We ran one-shot HSE06 on r²SCAN+rVV10 orbitals and geometries on a free-standing ZrO2 slab (parent phase: antipolar orthorhombic Pbca, orientation: (100), cation layers: 6) (indexed on a 10.1 × 5.3 × 5.1 Å cell, at -3% biaxial strain, bare) (remark: not checked against measurements; the k-mesh can miss a band edge) and found that its ionisation energy (mean of both faces) is 8.45 eV, its electron affinity (mean of both faces) is 3.29 eV and its calculated band gap (counting any surface states) is 5.16 eV. We ran r²SCAN+rVV10 on a slab model of the monoclinic Hf0.5Zr0.5O2 (100) surface (P21/c, free-standing, 6 cation layers) (Hf and Zr in alternate planes, with 1 × (3 O replaced by 2 N) on each face per 27 Å² cell) (remark: the same calculation in HSE06 missed its lab check; the k-mesh can miss a band edge) and found that its ionisation energy (from the bulk band edge, mean of both faces) is 5.95 eV. When a freestanding HfO2 membrane with (010) faces and 2 cation layers, derived from the polar oIII polymorph (Pca2_1) (polar axis c, with 2 H2O taken up on each face per 26 Å² cell) is calculated with r²SCAN+rVV10 (remark: not checked against measurements; sensitive to the arrangement of H; the k-mesh can miss a band edge), the ionisation energy (mean of both faces) is 7.20 eV, the electron affinity (mean of both faces) is 1.61 eV and the calculated band gap (counting any surface states) is 5.58 eV.